First-principles data

Calculations on a near-interface C dangling bond with three Si back-bonds at SiO<sub>2</sub> on both polar faces of 4H-SiC, in model 3 (0.8 Å into the 4H-SiC from interface 2, the C face, (000-1), of 4H-SiC against SiO2, total charge 0, reaction: C• + H2 → C-H + H) with RPBE (remark: one path at one site in one model; the same calculation in HSE06 missed its lab check) yield an energy of the initial state relative to the neutral dangling bond alone and H2 in the gas of 1.15 eV, an energy of the transition state relative to the neutral dangling bond alone and H2 in the gas of 1.18 eV, an energy of the final state relative to the neutral dangling bond alone and H2 in the gas of 1.12 eV and a reaction energy from separated reactants to separated products of 0.44 eV.

With HSE06, we obtain for a Ga dangling bond (backed by three N) near the interface of Si3N4 on the polar faces of GaN (0.6 Å into the GaN from interface 1, the Ga face, (0001), of GaN against Si3N4, total charge 0, reaction: Ga• + H2 → Ga-H + H) (remark: one path at one site in one model; the released atom ends up bonded, not free; not checked against measurements) an energy of the initial state relative to the neutral dangling bond alone and H2 in the gas of 0.74 eV, an energy of the transition state relative to the neutral dangling bond alone and H2 in the gas of 1.39 eV, an energy of the final state relative to the neutral dangling bond alone and H2 in the gas of -0.01 eV and a reaction energy from separated reactants to separated products of 1.21 eV.